When Hf2Co3Zn (R-3m, No. 166) is calculated with DFT (r2SCAN), the permittivity at 633 nm (ε1) is -1.5 and the permittivity at 633 nm (ε2) is 25. When Zr2Pd2P3 (C2/m, No. 12) is calculated with DFT (r2SCAN), the permittivity at 633 nm (ε1) is 3.3 and the permittivity at 633 nm (ε2) is 19. When Sr2MgAu2 (C2/m, No. 12) is calculated with DFT (r2SCAN), the permittivity at 633 nm (ε1) is -11 and the permittivity at 633 nm (ε2) is 10. We ran r2SCAN+U on MnIrO4 (Cmmm, No. 65) and found that its permittivity at 633 nm (ε1) is 9.2 and its permittivity at 633 nm (ε2) is 7.9.